Calculations on gaseous ScCl3(SMe2) with PBE0-D3(BJ) yield a shortest Sc-Cl distance (centre to ligand) of 2.295 Å, a longest Sc-Cl distance (centre to ligand) of 2.305 Å, a Sc-S distance (centre to ligand) of 2.612 Å, an intrinsic atomic orbital charge on the central Sc of 1.18 e and a Bader charge on the central Sc of 1.97 e.
Calculations on gaseous [ScCl3]2 with PBE0-D3(BJ) yield a shortest Sc-Cl distance (centre to ligand) of 2.259 Å, a longest Sc-Cl distance (centre to ligand) of 2.466 Å, an intrinsic atomic orbital charge on the central Sc of 1.21 e, a Bader charge on the central Sc of 1.99 e and a distance between the two central atoms of 3.549 Å.